Computed values

Q: What does DFT (r2SCAN) give for Sc6CoIn2 [P-62m]?
A: The hyperbolic bandwidth is 0.00 eV and the average interband dielectric loss factor ε″ over the 800–2500 nm band is 25.

Task: estimate the DFT (r2SCAN) result for Cu2GaSe2S [Cc].
Answer: mean Bader basin volume V_Bader of Cu 14.2 Å3, mean Bader basin volume V_Bader of Ga 13.8 Å3, mean Bader basin volume V_Bader of Se 27.1 Å3 and mean Bader basin volume V_Bader of S 24.6 Å3

Task: estimate the r2SCAN shifted to the HSE06 gap result for La₆O₁₂Te [R3̄].
Answer: energy at which direct absorption first reaches 1 per micrometre 4.78 eV, calculated absorption onset energy minus bandgap 0.20 eV, energy at which direct absorption first reaches 10 per micrometre 5.95 eV, α_direct at λ = 589 nm 0.00 per μm and ideal solar conversion efficiency of a 0.5 micron thick PV cell without phonon-assisted absorption 0.0 %

Task: estimate the DFT (r2SCAN) result for PdAu2Sn6 [C2/m].
Answer: density of states at the Fermi level with spin-orbit coupling 0.35 per eV per atom

Task: estimate the DFT (r2SCAN) result for the 99Ru Mössbauer spectrum of La₆PdPt₂Ru [R3].
Answer: Ru isomer shift relative to Ru metal 0.33 mm/s, Ru Mössbauer quadrupole coupling constant e²qQ -0.30 mm/s, electric field gradient Vzz at Ru -3.83 ×10²¹ V/m² and Ru-site field-gradient asymmetry parameter 0.00

Task: estimate the r2SCAN+rVV10 result for the 121Sb Mössbauer spectrum of Y3SbP [Pnma].
Answer: Sb isomer shift δ (vs. InSb) 1.82 mm/s, Sb Mössbauer quadrupole coupling constant e²qQ 4.06 mm/s, electric field gradient Vzz at Sb -9.25 ×10²¹ V/m² and Sb-site field-gradient asymmetry parameter 0.50

Task: estimate the r2SCAN+rVV10 result for Br₈Hg₃Rb₂ [C2/m].
Answer: average volume per atom 36 Å3/atom

Q: What does r2SCAN+rVV10 give for cubic CsSnI3 [Pm-3m]?
A: The occupation n_5p per Cs atom is 6.0, the occupied Cs 5p band center relative to the valence band maximum is -9.68 eV, the occupation n_5s per Sn atom is 1.9, the occupied Sn 5s band center relative to the valence band maximum is -6.81 eV, the occupation n_5p per Sn atom is 1.8 and the occupation n_5p per I atom is 5.4.

Task: estimate the r2SCAN+U result for AlCu₂FeO₇Sr₂ [Ima2].
Answer: me* 4.10 m0

Q: What does DFT (r2SCAN) give for CoHf₃Rh₂ [P4/mmm]?
A: The ρλ along the worst axis is 48.6 ×10⁻¹⁶ Ω m².

Q: What does r2SCAN+rVV10 give for InSbTe₂ [R3m]?
A: The 5s-projected local density of states at the Fermi level per eV per indium atom is 0.010, the 5p-projected local density of states at the Fermi level per eV per indium atom is 0.069, the 5s-projected local density of states at the Fermi level per eV per antimony atom is 0.004, the 5p-projected local density of states at the Fermi level per eV per antimony atom is 0.058, the 5s-projected local density of states at the Fermi level per eV per tellurium atom is 0.004 and the 5p-projected local density of states at the Fermi level per eV per tellurium atom is 0.018.

Q: What does DFT (r2SCAN) give for Cr₅Ge₆V₅ [Cm]?
A: The mean Bader basin volume V_Bader of V is 11.3 Å3, the mean Bader basin volume V_Bader of Cr is 12.0 Å3 and the mean Bader basin volume V_Bader of Ge is 18.4 Å3.

Task: estimate the DFT (r2SCAN) result for CeO₁₂Rb₂U₃ [R3̄m].
Answer: conduction-band density-of-states effective mass 20 m0, effective density of states in the conduction band at 300 K 2.2e+21 per cm³, energy offset of the second conduction band from the first 0.14 eV, hole effective mass mp* 4.2 m0, density of states effective mass of holes 8.2 m0 and effective density of states in the valence band at 300 K 5.9e+20 per cm³

Q: What does DFT (r2SCAN) give for Ge₆MgMn₆ [Immm]?
A: The DOS at the Fermi level is 0.35 per eV per atom.

Q: What does DFT (r2SCAN) give for ordered W₀.₅Mo₀.₅O₃ [R3m]?
A: The mean Bader basin volume V_Bader of W is 9.1 Å3, the mean Bader basin volume V_Bader of Mo is 8.8 Å3 and the mean Bader basin volume V_Bader of O is 15.0 Å3.

Q: What does DFT (r2SCAN) give for Ag3VF8 [C222]?
A: The electric field gradient Vzz at V is 4.21 ×10²¹ V/m², the V-site field-gradient asymmetry parameter is 0.36, the absolute value of the nuclear quadrupole coupling constant of vanadium is 5.29 MHz and the highest V NQR frequency is 1.12 MHz.